Computed values

* gas-phase ion-pair formation e⁻ + AlCpCl → AlCp⁺ + Cl⁻ + e⁻: B2GP-PLYP-D3(BJ)//ωB97X-D3(BJ) (remark: not checked against measurements) thermochemical threshold energy at 0 K 6.79 eV
* the gas-phase dissociative ionization e⁻ + MoCl4(PMe3)2 → MoCl4(PMe3) + PMe3⁺ + 2 e⁻: PBE0-D3(BJ)//ωB97X-D3(BJ) (remark: not checked against measurements) thermochemical threshold energy at 0 K 8.99 eV
* the gas-phase dissociative ionization e⁻ + C2H5 → CH3CH + H⁺ + 2 e⁻, parent molecule: ethyl radical: ωB97M-V//ωB97X-D3(BJ) (remark: not checked against measurements; a ground state's spin is unsure) thermochemical threshold energy at 0 K 18.04 eV
* gas-phase ion-pair formation e⁻ + AlEtCl2 → AlCl2⁻ + C2H5⁺ + e⁻: B2GP-PLYP-D3(BJ)//ωB97X-D3(BJ) (remark: not checked against measurements) thermochemical threshold energy at 0 K 9.12 eV